First-principles data

InGaZnO4 in a low-density amorphous state at 5.53 g/cm³, O atom (bonded to 2 In and 2 Zn at 1.99 to 2.16 Å), defect-free, quenched sample 4 by r²SCAN with semicore states (remark: such values missed their lab check; a learned potential made the glass) => ¹⁷O QCC (C_Q) -1.85 MHz